(10-11)-oriented trigonal SrRhTeO6 surface (P312, #149), outermost layer 2 O, subsurface Rh, from the bulk band edges by r²SCAN => electron affinity 5.2 eV